crystal  symmetry  theory  density of states within about 0.2 eV of the Fermi level [states/eV per atom]  mean Fermi velocity [10⁵ m/s]
In<sub>3</sub>Na  I4/mmm, #139  DFT-PBEsol  0.428  10.13